Computed values

Compound & Symmetry & Case & Method & Remark & top zone-centre optical mode [cm⁻¹] \\
\hline
CuMn4Te8 & F-43m & - & PBEsol & without LO-TO splitting & 244 \\
Cu3FeNi4 & P4/mmm & - & MACE-MPA-0 (machine-learned potential) & without LO-TO splitting & 260 \\
Ba3BiNa3Sb2 & P-62m & - & PBEsol & without LO-TO splitting & 174 \\
C20H10N4S2 & P-1 & at 3 gigapascals & rVV10 & without LO-TO splitting & 3175 \\
I4KLa & P4/mmm & - & PBEsol & without LO-TO splitting & 127 \\
Cu3S3TeV & R3m & - & r2SCAN & without LO-TO splitting & 443 \\
Ga5In2N7 & R3m & - & GFN1-xTB (tight binding) & without LO-TO splitting & 513 \\
Al3Cu2Lu & P6/mmm & - & PBEsol & without LO-TO splitting & 497 \\
Ca4PtAg & C2/c & - & PET-OMat-S (machine-learned potential) & without LO-TO splitting & 210 \\
SeY & Fm-3m & at the lattice parameters of YPo & HSE06 & without LO-TO splitting & 99 \\
TiWMo2Si2Ge6 & Imm2 & - & MACE-MPA-0 (machine-learned potential) & without LO-TO splitting & 311 \\
C18H8B2N4O4 & P-1 & - & rVV10 & without LO-TO splitting & 3157 \\
CoMnNi2Pd2 & P2/m & - & r2SCAN & without LO-TO splitting & 275 \\
Hg3Pt2Y3 & P-62m & - & SevenNet-0 (machine-learned potential) & without LO-TO splitting & 157 \\
BiN2Y2 & I4/mmm & - & HSE06 & without LO-TO splitting & 564 \\
FeIr2Rh & I-4m2 & - & PBEsol & without LO-TO splitting & 219 \\
Cu3InS4Sr & Ama2 & - & PET-OMat-S (machine-learned potential) & without LO-TO splitting & 332 \\
orthorhombic Cl2Pb & - & [010]–[100] shear strain: +2.25% & r2SCAN & without LO-TO splitting & 223 \\
GeMn5 & P-62m & - & PBEsol & without LO-TO splitting & 307 \\
B2Fe & P6/mmm & - & PBEsol & without LO-TO splitting & 802 \\
BiIn & Fm-3m & - & PET-OMAD-S (machine-learned potential) & without LO-TO splitting & 91 \\
Co3Se2 & Cmcm & - & PET-OMat-S (machine-learned potential) & without LO-TO splitting & 275 \\
AuBaGaZn2 & I4mm & - & HSE06 & without LO-TO splitting & 176 \\
MgPb3S4 & Pmm2 & - & PET-OMat-S (machine-learned potential) & without LO-TO splitting & 276 \\